First-principles data

formula & space group & system & theory & remark & CBM depth below vacuum [eV] \\
\hline
Si & C2/m & (001) surface, 17.3 Å film, hydrogen-capped & HSE06@PBE & - & 3.80 \\
BaYbPBr & R3m & (11-20) surface, 6.7 Å film & PBE & 4f levels left out & 2.43 \\